Calculated properties

- α-cristobalite SiO2(101) with 4.9 Si-CH3 per nm², etch step (*O)3Si(CH3) + HF(g) → (*O)2SiF(CH3) + *OH (HF breaking the Si-O back bond), 1.63 nm² cell: r2SCAN+rVV10 (remark: the saddle covers only a later part of the step) zero-point correction to the activation barrier (from the adsorbed state) 0.04 eV, zero-point correction to the transition-state energy (relative to the separated reactants) 0.11 eV
- amorphous 1:1:4 indium-gallium-zinc oxide, O atom (bonded to 2 In and 2 Zn; 3.86 Å from the defect) at interstitial H (charge +1; as a hydroxyl; nearest metals Zn at 2.4 Å, Ga at 2.4 Å, Zn at 2.6 Å, In at 2.7 Å and Ga at 3.3 Å): r2SCAN meta-GGA (remark: such values missed their lab check; a learned potential made the glass; includes a lasting rearrangement of the glass) quadrupole coupling C_Q of ¹⁷O -1.66 MHz, field-gradient asymmetry η 0.88
- RhSi in Pnma, Pt migration by the vacancy mechanism, on Si's site, paired with a vacancy of Si, axes b < a < c, rich limits set by the pure elements or spontaneous vacancies, ignoring other compounds: RPBE on r2SCAN geometries (remark: the same calculation in r2SCAN missed its lab check; an upper bound; diffusion in real samples may be far faster) activation energy of diffusion with equilibrium vacancies (Rh-rich) 1.37 eV, activation energy of diffusion with equilibrium vacancies (Si-rich) 2.95 eV
- single Ta adatom on Ru(0001) with both in-plane lattice constants reduced by 1.5%: RPBE (remark: not checked against measurements) hopping diffusion barrier in the easiest direction 0.500 eV
- gas-phase abstraction Al(CH3CH(CH3)O)(CH3)2 + O → Al(CH3CH(CH3)O)(CH2)(CH3) + OH: r2SCAN-D4//ωB97X-D3(BJ) (remark: the same calculation in ωB97M-V missed its lab check on activation energies; the saddle lies below the separated products) activation enthalpy at 298 K (from separated reactants, triplet path) -153.6 kJ/mol
- Mn/Re(0001) (single adatom, B step, triangular microfacet): transition-state theory on RPBE with r2SCAN+rVV10's prefactor (remark: the same calculation in r2SCAN+rVV10 missed its lab check on barriers) rate per path of descending the step by a hop (25 °C) 1.2e+06 s⁻¹, rate per path of descending the step by a hop (100 °C) 2e+07 s⁻¹, rate per path of descending the step by a hop (250 °C) 4.8e+08 s⁻¹, rate per path of descending the step by a hop (400 °C) 2.8e+09 s⁻¹
- 3C-SiC in F-43m, interstitial vanadium diffusion, path: the lowest for long-range travel, charge +2: HSE06 hybrid DFT (remark: a change of spin could lower the barrier; a rival form or path lies close; not checked against measurements) migration volume (positive if pressure raises the barrier) 2.3 Å³, slope of the migration barrier with tensile biaxial strain in the (001) plane (minimum over orientations) -115 meV/%, slope of the migration barrier with tensile biaxial strain in the (001) plane (maximum over orientations) 16 meV/%, slope of the migration barrier with tensile strain under uniaxial stress along [110] (minimum over orientations) -144 meV/%, slope of the migration barrier with tensile strain under uniaxial stress along [110] (maximum over orientations) 108 meV/%
- HfO2/SiO2/strained-Si0.75Ge0.25(001) stack (Si in-plane lattice parameter), Si atom (bonded to 1 O at 1.68 Å, 1 N at 1.70 Å, 1 Si at 2.31 Å and 1 Ge at 2.33 Å; bonded to the added N; 0.7 Å into the Si0.75Ge0.25 from the Si0.75Ge0.25/SiO2 interface at the channel's upper face) at a Si dangling bond (backed by one Ge, one O and one Si) with added NH2 (charge 0; 0.3 Å into the amorphous SiO2 from the Si0.75Ge0.25/SiO2 interface at the channel's upper face) in a stack: HSE06 ΔSCF (remark: atoms' shifts narrowly missed their lab check; one small model of the interface; the alloy is an ordered stand-in; the frozen core made Si's shifts 12% too large in test molecules) core-level Si 2p binding-energy shift (relative to the same atom without the defect) 0.15 eV
- luzonite-type Ga3AlAs4, P(Al) defect, ordered alloy, chemical potentials referenced to the elemental phases: rev-vdW-DF2 with HSE06 band edges (remark: not checked against measurements) formation energy with Fermi level in mid gap 2.71 eV, most stable charge with Fermi level in mid gap 1 e
- the aqueous cleavage of the Ge-N bond of GeF3-NH2 (a cluster model of the oxidised surface of a nitride of Ge) by HCl, 3 further explicit waters, etchant at 1 mol/L, its parts already together, associative path: LC-ωPBE-D3(BJ)/SMD//B3LYP-D4 (remark: this method missed its lab check; no saddle was found, so a constrained structure stands in for it) Gibbs energy of the first transition state relative to the separated reactants (Ge-Cl forms, 25 °C) 32.7 kJ/mol
- wet-etch step in which HCl in water breaks the Al-As bond of the AlAs cluster model Al(OH)2(H2O)-AsH2, with 3 extra waters treated explicitly, 1 mol L⁻¹ preassembled etchant, direct pathway involving no adduct: PBE0-D3(BJ)/SMD//B3LYP-D4 (remark: this method missed its lab check; includes the metal's uptake of water; the metal may hold too few waters) Gibbs energy of the reactant complex relative to the separated reactants (25 °C) -28.5 kJ/mol, Gibbs energy of the first transition state relative to the separated reactants (H transfer, 25 °C) 8.5 kJ/mol, Gibbs energy of the intermediate relative to the separated reactants (with the bond whole and no new group other than water on the metal, 25 °C) -56.7 kJ/mol, Gibbs energy of the second transition state relative to the separated reactants (Al-Cl forms and Al-As breaks, 25 °C) -21.2 kJ/mol, Gibbs energy of the product complex relative to the separated reactants (25 °C) -92.0 kJ/mol
- bare Mo(110), ordered monolayer of the carboxylic acid C13H10O2 (R-COOH → RCOO* + ½ H2, R = biphenyl-4-yl): r2SCAN+rVV10 on rev-vdW-DF2 geometries (remark: not checked against measurements; a small difference, which magnifies errors; at one density or more, a carboxylate has bent over, and binds through its carbon too) reaction energy per added molecule (on going from 3.58 to 4.09 per nm², negative if favourable) -2.1 eV
- Si_ad on free-standing ML phosphorene: dielectric-dependent range-separated hybrid r2SCAN most stable charge with Fermi level in mid gap 0.00 e, highest stable charge 1 e, lowest stable charge 0.00 e
- zinc-blende InP in F-43m, In on P's site, net spin 1 μB at charge -1 and 0 μB at charge -2: DD-r2SCAN (remark: such values missed their lab check) vertical photoionization energy (electron release from charge -2) 0.39 eV, vertical emission energy if radiative (hole capture at charge -2) 1.09 eV
- Pca2_1 Hf0.5Zr0.5O2 (001) slab in vacuum (6 cation layers), c polar axis, Hf and Zr ordered in alternate planes, 1×2 lateral cell, 2 pairs of OH⁻ (positive face) and H⁺ (negative face), 1 Ca at Hf sites plus 1 O vacancy per 53 Å² cell, dopants in the surface cation layer of the negative face: r2SCAN on r2SCAN+rVV10 geometries (remark: not checked against measurements) solution energy (taking up rock-salt CaO and giving off monoclinic HfO2) -0.972 eV per Ca
- bare GaAs(110), F atom (bonded to C; 2.3 Å above the adsorbate-free surface's top heavy atom; one of 3 alike) of intact adsorbed hexafluoroacetylacetone (enol), coverage 0.74 per nm²: r2SCAN ΔSCF on r2SCAN+rVV10 geometries (remark: not checked against measurements) core-level F 1s binding-energy shift (relative to F bonded to C in gaseous Hhfac, a mean over 3 such atoms) -1.89 eV, initial-state part of the F 1s shift (relative to F bonded to C in gaseous Hhfac, a mean over 3 such atoms) -0.31 eV, final-state (screening) part of the F 1s shift (relative to F bonded to C in gaseous Hhfac, a mean over 3 such atoms) -1.58 eV
- aqueous reaction [Ca(C3H3O4)(H2O)6]+ + H2O ⇄ [Ca(C3H2O4)(H2O)7] + H+, ligand, in any protonation state: malonate: PBE0-D3(BJ)/SMD//B3LYP-D4 with no outer waters and a literature proton hydration energy (remark: the same calculation in ωB97M-V/SMD missed its lab check; the method's mean absolute error on like measurements is 4.1 log units) pKa at 25 °C 8.9
- uncovered Co(0001) surface, reaction B2H6 → H* + B2H5* (dissociative adsorption), 0.84 nm² slab cell: RPBE//r2SCAN+rVV10 (remark: not checked against measurements) adsorption energy before reaction (negative if bound) -0.15 eV, reaction energy (from the separated reactants to the product) -0.59 eV
- cubic SiC (3C, F-43m) with 6.25% of the silicon atoms replaced by oxygen (3.0×10²¹ cm⁻³), periodic array of neutral dopants, at the undoped r2SCAN lattice, lowest competing form, site symmetry 3m: r2SCAN meta-GGA (remark: not checked against measurements) energy relative to the preferred form with site symmetry mm2 0.41 eV, mean nearest-neighbor distance of O 2.001 Å, shortest nearest-neighbor distance of O 1.501 Å, longest nearest-neighbor distance of O 2.168 Å, displacement of O from the lattice site 0.34 Å
- the reaction Co(acac)2* → Co(acac)* + acac* on Al/Co-terminated CoAl(110), acac: acetylacetonate: optB88-vdW//rev-vdW-DF2 (remark: the same calculation in rev-vdW-DF2 missed its lab check; the program warned about an electronic state) activation barrier from the adsorbed reactant 1.32 eV
- TaC in Fm-3m, self-supporting film (orientation (110), thickness 0.47 nm), 3-atomic-layer-thick film: RPBE on rescaled r2SCAN geometries (remark: this method missed its lab check on elements' work functions) work function 4.15 eV
- OH-terminated amorphous Ta2O5 (4.7 OH nm⁻²), C atom (in C4H12HfN2; bonded to 3 H and N; one of 4 alike) of the adsorbed product of the step O-H* + O-Hf(NMe2)3* → (O)2Hf(NMe2)2* + HNMe2 (earlier: Hf(NMe2)4 binds at O-H and loses NMe2 as HNMe2), adsorption density 0.79 nm⁻²: r2SCAN ΔSCF on r2SCAN+rVV10 geometries (remark: not checked against measurements; one small patch, and a learned potential made the glass; the surface is metastable, as it has a lower form; the product may have lower forms) core-level C 1s binding-energy shift (relative to C bonded to 3 H and N in gaseous Hf(NMe2)4, a mean over 8 such atoms) -0.38 eV, initial-state part of the C 1s shift (relative to C bonded to 3 H and N in gaseous Hf(NMe2)4, a mean over 8 such atoms) 0.34 eV, final-state (screening) part of the C 1s shift (relative to C bonded to 3 H and N in gaseous Hf(NMe2)4, a mean over 8 such atoms) -0.72 eV
- monoclinic HfO2 in P21/c, Nb on Hf's site next to interstitial F, charge -1, spin 1/2, about C1 symmetry, nucleus: O with 1 Nb at 2.04 Å, 2 Hf at 2.09 to 2.15 Å and 1 F at 2.26 Å, 2.04 Å from the atom with the most spin: HSE06 hybrid DFT isotropic ¹⁷O hyperfine coupling a 1.06 MHz, axial ¹⁷O hyperfine coupling b (A∥ = a + 2b) -4.29 MHz, quadrupole coupling eQVzz/h of ¹⁷O 3.41 MHz, field-gradient asymmetry η 0.73, net spin on the atom (in its Voronoi cell) 0.023 electrons, net p spin on the atom (in its PAW sphere) 0.008 electrons
- gas-phase oxidative-addition pathway from Mo(C6H6)(CO)2 + HCl to MoH(C6H6)Cl(CO)2: ωB97X-D3(BJ) (remark: the path may end in a higher isomer of the product) Cl-H distance (broken bond, in the product) 3.87 Å, Cl-H Mayer bond order (broken bond, in the product) 0.00, Mo-Cl distance (new bond in the product) 2.46 Å, Mo-Cl Mayer bond order (new bond in the product) 0.91, Mo-H distance (new bond in the product) 1.69 Å, Mo-H Mayer bond order (new bond in the product) 0.80